Compound & System & Theory & Remark & E$_{B}$(O 1s) (adsorbate-free surface E$_{vac}$ = 0, calibrated to one experimental line) [eV] & O 1s BE shift from the substrate signal [eV] \\
\hline
dehydrated amorphous SiO$_{2}$ surface exposing strained silicon atoms and bearing 1.4 free OH groups per square nanometer & O atom (bonded to C and Hf, and to Si of the surface; O-C 1.43 Å, O-Hf 2.09 Å, O-surface Si 1.85 Å) of intact adsorbed Hf(OMe)4, adsorbate coverage of 0.69 per nm² & HSE06 ΔSCF on r2SCAN+rVV10 geometries & its lab check passed, but had no case like this; one small patch, and a learned potential made the glass; the surface is metastable, as it has a lower form; at best metastable, as a reacted form is lower & 538.90 & 0.74 \\